According to HISS, AuAgK$_{2}$S$_{2}$(010) (No. 12) (6.3-Å-thick slab) (remark: doubtful: it includes the strain energy of another functional's geometry) has a surface energy of 0.17 J/m².
According to PET-OMat-S (machine-learned potential), Cu$_{2}$NiMn(100) (No. 119) (7.2-Å-thick slab) has a surface energy of 1.85 J/m².
According to HSE06 hybrid DFT, Ni$_{2}$As(111) (No. 225) (6.2-Å-thick slab) (remark: doubtful: it includes the strain energy of another functional's geometry) has a surface energy of 0.59 J/m².
According to GGA-PBEsol, VInMgCl$_{6}$(11$\bar{2}$0) (No. 149) (12.6-Å-thick slab) has a surface energy of 0.21 J/m².
According to GGA-PBEsol, MoTa$_{4}$(100) (No. 87) (7.3-Å-thick slab) has a surface energy of 3.15 J/m².
At the rev-vdW-DF2 level, ordered Sn$_{0.2}$Ge$_{0.8}$Te(010) (No. 8) (8.4-Å-thick slab) (remark: doubtful: it includes the strain energy of another functional's geometry) shows a surface energy of 0.36 J/m².
At the AM05 level, NiTiZr$_{2}$(110) (No. 99) (6.5-Å-thick slab) shows a surface energy of 1.96 J/m².
At the rMS-RPBEl level, the (110) surface of In6P2As3Sb (P2/m) (3.4 Å film) (remark: doubtful: it includes the strain energy of another functional's geometry) shows a surface energy of 0.51 J/m².
According to GGA-PBEsol, SnPb$_{2}$MgSe$_{4}$(010) (No. 12) (10.4-Å-thick slab) has a surface energy of 0.49 J/m².
At the HSE06 hybrid DFT level, Bi$_{2}$CaLi$_{2}$Na$_{2}$(11$\bar{2}$0) (No. 166) (12.3-Å-thick slab) shows a surface energy of 0.45 J/m².
At the GGA-PBEsol level, Mo$_{5}$W$_{4}$Ta(101) (No. 123) (9.3-Å-thick slab) shows a surface energy of 3.83 J/m².
At the r2SCAN meta-GGA level, Ag$_{4}$Pd$_{5}$Pt(110) (No. 123) (5.9-Å-thick slab) shows a surface energy of 1.48 J/m².